DFT results

- double perovskite LiNd2OsO6: DFT (r2SCAN) density 7.96 g/cm³, energy above competing phases -38 meV/atom